Within r²SCAN on HSE06 geometries, Ti at an interstitial site in 4H-SiC (P6₃mc, No. 186) (4H polytype, charge 0, spin 1, about Cs symmetry, nucleus: Ti with 6 C at 2.13 to 2.36 Å and 6 Si at 2.20 to 2.46 Å, part of the defect and with the most spin) (remark: not checked against measurements; the ground state is unsure) is found to have a quadrupole coupling eQVzz/h of ⁴⁷Ti of 15.1 MHz. perovskite SrTiO3 with 2 Zr for Ti in 8 formula units (one quasi-random cell, stress-free, space group Cc) was studied in r²SCAN+rVV10 (remark: not checked against measurements), where its mean bond length of Sr equals 2.717 Å, its shortest bond of Sr equals 2.464 Å, its effective coordination number of Sr equals 10.2, its largest displacement of Sr from its ideal site equals 0.18 Å, its mean bond length of Zr equals 2.065 Å and its shortest bond of Zr equals 2.026 Å. wurtzite GaN with Sc on 16.7% of the cation sites, with the dopants confined to every second basal plane (stress-free, Ga40Sc8N48 cell) was studied in LDA, where its lattice constant a equals 3.207 Å and its lattice constant c equals 5.165 Å. D8m Mo₅Si₃ was studied in r2SCAN (remark: not checked against measurements), where its ballistic conductance per area (across the (001) plane) equals 0.432 ×10¹⁵ S/m², its ballistic conductance per area (across the (100) plane) equals 0.496 ×10¹⁵ S/m², its ballistic conductance per area (across the (110) plane) equals 0.463 ×10¹⁵ S/m², its ballistic conductance per area (across the (101) plane) equals 0.449 ×10¹⁵ S/m², its ballistic conductance per area (across the (111) plane) equals 0.457 ×10¹⁵ S/m² and its ballistic conductance per area (mean over all planes) equals 0.471 ×10¹⁵ S/m². Co on the Ga site in wurtzite GaN (charge 0, spin 2, about Cs symmetry, nucleus: Ga with 4 N at 1.94 to 1.95 Å, 3.18 Å from the atom with the most spin, mean of 2 alike, the lower in isotropic coupling's size of 2 such) was studied in HSE06, where its quadrupole coupling eQVzz/h of ⁶⁹Ga equals 1.62 MHz, its field-gradient asymmetry η equals 0.82, its net spin on the atom (in its Voronoi cell) equals 0.006 electrons, its net p spin on the atom (in its PAW sphere) equals 0.002 electrons and its net d spin on the atom (in its PAW sphere) equals 0.004 electrons. Within r²SCAN+rVV10, a parallel bilayer of SnSe2 on GaSe midway between AbbA BcA and AbbA CaB stacking (sites lettered from the bottom, anions in capitals, strained to a common lattice) (remark: not checked against measurements) is found to have an energy relative to AbbA BcA stacking of 16.73 meV per unit cell, an interlayer spacing between the facing atomic planes of 3.360 Å and an electrostatic potential step (vacuum above minus below) of -38.7 mV. an oxygen vacancy point defect sitting on the 180° wall between ferroelectric domains, wall plane (100), in the tetragonal phase of PbTiO₃ (with a and b clamped to SrTiO3, charge +2, defect at (0.5, 0.5, 0) of the non-polar parent's cell, one defect per 65 Å² of wall) was studied in r²SCAN on r²SCAN+rVV10 geometries (remark: not checked against measurements; the defect partly reverses its neighbours; uncorrected for its images' field, which can attract the wall), where its binding energy to the wall (positive if they attract) equals 0.252 eV and its size of its energy difference between the two domains equals 0.002 eV. the gas-phase ion-pair formation e⁻ + SnMeI2 → SnI2⁻ + CH3⁺ + e⁻ was studied in B2GP-PLYP-D3(BJ)//ωB97X-D3(BJ) (remark: not checked against measurements), where its thermochemical threshold energy at 0 K equals 8.93 eV. Within HSE06, a regular Si-Si bond with added O near the interface of Si4O5N2 on Si(001) (1.0 Å into the Si from interface 1) (remark: one site in one model; not checked against measurements) is found to have a passivation reaction energy (negative if exothermic) exchanging atoms with O2 molecules (Fermi level at mid-gap of Si) of -4.55 eV and a passivation reaction energy (negative if exothermic) from H2O, releasing H2 (Fermi level at mid-gap of Si) of -1.94 eV. tetragonal (P42/nmc) HfO2 (clamped to the polar phase's (001) plane at 0% biaxial strain, in its own lowest orientation) was studied in r2SCAN (remark: not checked against measurements), where its mean optical permittivity equals 4.72. Within a mean-field microkinetic model on RPBE//rev-vdW-DF2 (worse than guessing on published processes), thermal ALD of Ru on Ru(0001) from Ru(tmm)(CO)3, then O3 (doses: 10 Pa for 2 s then 100 Pa for 10 s, with 5 s purges, tmm: trimethylenemethane) (remark: this model missed its lab check; the model has no sink for the precursor's carbon, so any that stays limits growth; no growth of Ru, with solid RuO2 favoured; that may be false, as this functional puts deposition too far uphill) is found to have a net Ru growth per cycle (100 °C) of 0.00 atoms/nm². Within r2SCAN, C at an interstitial site in corundum (Al₂O₃) (charge +4) (remark: such values missed their lab check; metastable, as the same atoms form a lower defect) is found to have an initial-state O 1s binding-energy shift from the perfect crystal (one atom 1.4 Å from the defect's centre, the 3rd highest in value of 3 sorts there) of 3.86 eV, an initial-state O 1s binding-energy shift from the perfect crystal (mean over 2 atoms 1.4 Å from the defect's centre, the 2nd highest in value of 3 sorts there) of 4.17 eV, an initial-state O 1s binding-energy shift from the perfect crystal (one atom 1.4 Å from the defect's centre, the highest in value of 3 sorts there) of 4.24 eV, an initial-state O 1s binding-energy shift from the perfect crystal (one atom 2.8 Å from the defect's centre) of 1.64 eV, an initial-state O 1s binding-energy shift from the perfect crystal (one atom 3.0 Å from the defect's centre) of 1.35 eV and an initial-state O 1s binding-energy shift from the perfect crystal (one atom 3.1 Å from the defect's centre, the 4th highest in value of 4 sorts there) of 1.32 eV. a single H adatom on Mo(110) was studied in transition-state theory on r²SCAN+rVV10 (remark: this method missed its lab check on barriers; only a scale, as the barrier is under 3 kT), where its rate per path of hopping in the easiest direction (250 °C) equals 1.4e+12 s⁻¹ and its rate per path of hopping in the easiest direction (400 °C) equals 2.4e+12 s⁻¹. Within a collision-limit estimate on r²SCAN-D4//PBE0-D3(BJ), the gas-phase reaction ReCp(CO)2(NCMe) → ReCp(CO)(NCMe) + CO (NCMe: acetonitrile) (remark: not checked against measurements; a ground state's spin is unsure) is found to have a log10 of an upper bound on the high-pressure rate constant in s⁻¹ (200 °C) of -15.0, a log10 of an upper bound on the high-pressure rate constant in s⁻¹ (300 °C) of -9.2 and a log10 of an upper bound on the high-pressure rate constant in s⁻¹ (400 °C) of -5.2. Within r2SCAN, Cl segregant at the coincidence interface between Ir(111) and β-Si₃N₄(0001) (most stable site, one solute atom per 1.60 nm², matched at 25:3 surface cells, rotated by 30°, Si3N4 strained by 3.2% and 3.2%) (remark: an idealized interface, with no sites tried inside the Si3N4) is found to have a shortest Cl-Ir distance from the solute of 2.30 Å, a shortest Cl-N distance from the solute of 2.78 Å, a shortest Cl-Si distance from the solute of 2.84 Å, a Bader charge of the Cl solute of -0.46 e and a Voronoi volume of the Cl solute of 17.8 Å³. SiH₃SiH₂SiH₂ on the Co/Si-terminated (100) surface of CoSi was studied in rev-vdW-DF2 (remark: this method missed its lab check; an adsorbate has partly split; some starts fell apart, so it may be short-lived), where its formation energy (against SiH4(g) and H2(g)) equals -3.41 eV.